Calculated properties

Compound, Space group, System, Method, Remark, Result, experiment
Sn3Si3N8, #6, "Bi_Si center (site 2 of 3), 1-in-6 replacement", r²SCAN, doubtful, total spin moment per cell 0.499 Bohr magnetons; max. atomic spin moment m_s 0.098 Bohr magnetons, -
C, #12, "neutral Vac_C center (site 1 of 2), supercell of 36 atoms", rev-vdW-DF2, -, average outward displacement of the defect's nearest neighbors 0.045 Å; largest displacement of a host atom 0.169 Å, -
PtNi, -, "(100)-oriented film, parent-cubic {111} orientation, thickness of about 9 Å, with replacement of the outermost platinum by ruthenium", GGA-PBE, -, mean nearest-neighbour distance 2.557 Å; thickness d from the bottommost to the topmost atom 6.433 Å; nearest-neighbour distance from a substitution site to the rest of the slab 2.546 Å, -
Pr, #225, -, GGA-PBE, -, density of electronic states g(E) within roughly 0.2 eV on either side of the Fermi level 6.709 states/eV per atom; average electron speed at the Fermi level 1.223 10⁵ m/s; DOS spin polarization near E_F 85.68 %; max. atomic spin moment m_s 2.793 Bohr magnetons, "Pr (α-dcph, P63/mmc): ordered moment 0.36 μB (for Pr)"
NiIrSi2, #31, -, GGA-PBE, -, density of electronic states g(E) within roughly 0.4 eV on either side of the Fermi level 0.214 states/eV per atom, -
ZnGaInO4, #74, "neutral In_Ga center, relative to the pure elements, supercell of 28 atoms", r2SCAN+D4, -, defect formation energy 0.90 eV, -
Mo2AsP, Pmn21, "(100) surface, 6.6 Å film", DFT-LDA, doubtful: it includes the strain energy of another functional's geometry, surface energy 2.17 J/m2, -
TaSe2, P63/mmc, "sheet, 1 layer", r2SCAN+rVV10, -, density of electronic states g(E) within roughly 0.2 eV on either side of the Fermi level 0.768 states/eV per atom, -
Mg2GeSiN4, P21, "Al substituting for Si, 1 in 4", HSE, -, theoretical largest energy gap near the Fermi level 4.209 eV; theoretical electronic gap between occupied and empty levels 0.000 eV; total spin moment per cell 0.998 Bohr magnetons; max. atomic spin moment m_s 0.275 Bohr magnetons, -
Hg3Cd3S3TeSe2, #157, -, HSE, -, theoretical band gap 0.61 eV, -
MoWSSe3, #31, "two-dimensional structure, 2L", HSE06@PBE, -, "theoretical direct gap E_g,dir 1.749 eV", -
NbWMo2S8, P3m1, "Bi substituting for Mo (site 2 of 2), 1 in 6", PBE+D3(BJ), -, density of electronic states g(E) within roughly 0.4 eV on either side of the Fermi level 0.277 states/eV per atom, -
ZrHf2Se6, #164, "Bi_Zr center, 1-in-4 replacement", MACE-MPA-0+D3(BJ) (machine-learned potential), -, substitutional energy 3.95 eV, -
Zn2TeS, P-4m2, -, revPBE+D3(BJ), -, mixing energy relative to ZnTe and ZnS in the F-43m structure 54.52 meV/atom, -
WTaN2, #156, "(11-20)-oriented surface, d_slab = 6.1 Å", GGA-PBE, "doubtful: the cells may differ in a second way, such as a distortion that only some of them made, so their differences needn't come from the stated change", density of electronic states g(E) within roughly 0.2 eV on either side of the Fermi level 0.348 states/eV per atom, -
Al2CuO4 spinel, -, -, GGA-PBE, doubtful, density of electronic states g(E) within roughly 0.4 eV on either side of the Fermi level 0.451 states/eV per atom; DOS spin polarization near E_F -79.25 %, -